Simulation summary

| formula | symmetry | case | theory | remark | result |
|---|---|---|---|---|---|
| amorphous InGaZnO_x (In/Ga/Zn molar ratio 2/1/3) | - | O atom (neighbours Ga at 1.89 Å (which has 4 O), In at 2.14 Å (5 O), In at 2.24 Å (5 O), In at 2.32 Å (5 O); 2.71 Å from the defect) at interstitial H (charge -1; as H on metal; nearest metals Ga at 1.7 Å, Zn at 2.0 Å, Zn at 2.4 Å, Zn at 2.8 Å and Zn at 3.2 Å) | HSE06 on r2SCAN geometries | such values missed their lab check; a learned potential made the glass; usually not the lowest form at this charge; the sign means little, as η is near 1 | ¹⁷O quadrupolar coupling constant C_Q 1.94 MHz; EFG asymmetry parameter η 0.98 |
| pristine Mo(110) | - | C atom (in C4H9S; bonded to 3 H and C) of reacted BuSH (split into C4H9S (on Mo) and H (on Mo)), coverage 0.89 per nm² | r2SCAN on r2SCAN+rVV10 geometries | other products may be lower; the hole is probably overscreened in this small cell | Bader atomic charge q(C) in the core-hole final state, hole charge counted -1.10 e; number of electrons gained by the adsorbate on core-hole formation from Bader analysis, which overestimates the charge transfer 0.35 |
| CdTe | No. 216 | Na interstitial at the (111) intrinsic stacking fault, charge +1 | r2SCAN | - | QTAIM charge of Na at the energetically most favorable site in the fault 0.84 e; nearest-neighbour distance of Na at the lowest-energy site in the fault 3.141 angstrom; QTAIM charge of Na at a site remote from the fault 0.83 e; dNN(Na) far from the fault 3.073 angstrom |
| the aqueous conversion of [Bi(OH)4]⁻ (seesaw, singlet) to [Bi(OH)4(H2O)]⁻ (square pyramidal, singlet) | - | balanced by liquid water | ωB97M-V/SMD//B3LYP-D4 with 12 explicit outer waters and a learned potential's vibrations | not checked against measurements; unsure by about 10 kJ/mol | ΔG° at 25 °C 5.0 kJ mol⁻¹ |